Calculations on GaZn2AgO4(100) (I-42m) (12.0 Å film) with DFT-r2SCAN yield an E_surf of 1.31 J/m^2. With DFT-r2SCAN, we obtain for the neutral point defect Cu_i in ordered CuIn0.5Ga0.5O2 (P-3m1) (32-atom cell) a theoretical max. energy gap near EF of 0.467 eV and a theoretical energy gap between occupied and unoccupied states of 0.000 eV. Calculations on PbZn3Se4 (Pm-3m) with DFT (LDA) yield a B0 of 77 GPa. Calculations on InZn2Y8 (C2/m) with DFT-HSE06 yield an electronic DOS in a window of about ±0.4 eV centered on the Fermi energy of 0.673 states/eV per atom. With DFT-r2SCAN, we obtain for SrCaAu2In2 (C2/m) a V/N of 25.7 Å^3/atom. Calculations on MoGeO4 (I41md) with DFT (LDA) yield an electronic DOS in a window of about ±0.4 eV centered on the Fermi energy of 0.450 states/eV per atom, a spin polarisation in the vicinity of the Fermi level of -3.63 % and a maximum site-projected spin moment of 0.960 μ_B. Calculations on SnSi3C(11-20) (R3m) (7.4 Å film) with optPBE-vdW (remark: doubtful: it includes the strain energy of another functional's geometry) yield an E_surf of 0.82 J/m^2. With DFT-PBEsol, we obtain for the point defect Co_Ni (5-fold site) in Ni2ScGe3 (Fmmm) (1 in 8) (remark: doubtful: it relaxed to a cell whose proportions differ from the given one's by over 8%) a substitution energy E_sub of 0.21 eV. With HSE12, we obtain for a sheet of NbSe2I2 a theoretical max. energy gap near EF of 2.374 eV and a theoretical energy gap between occupied and unoccupied states of 2.374 eV. With PET-MAD-S 1.6 (machine-learned potential), we obtain for AuRu4Sc5(110) (P4/mmm) (9.1 Å film) an E_surf of 1.99 J/m^2. With DFT-HSE06, we obtain for AlB2-type ZrB2 an electronic DOS in a window of about ±0.4 eV centered on the Fermi energy of 0.088 states/eV per atom. Calculations on Sn3Mg6Sr2(10-10) (P-62m) (7.5 Å film) with DFT-PBEsol yield a theoretical electronic band gap of 0.00 eV. Calculations on the point defect Zr_Zn in rock-salt ZnO (Fm-3m) (1 in 27) with DFT (LDA) (remark: doubtful: it includes the strain energy of another functional's geometry) yield a substitution energy E_sub of -2.15 eV. Calculations on In2AgPSe2 (I-4m2) with MS1 (remark: doubtful: it includes the strain energy of another functional's geometry) yield a formation energy from the elements of -0.34 eV/atom. With DFT-HSE06, we obtain for Pb substituting for In in CaYAgIn (F-43m) (1 in 8) an electronic DOS in a window of about ±0.4 eV centered on the Fermi energy of 0.388 states/eV per atom. Calculations on Ni2TaZrGe4 (P4mm) with DFT-r2SCAN (remark: doubtful: a missing or small moment may come from starting with too little spin, or none) yield a c lattice constant of 8.897 angstrom.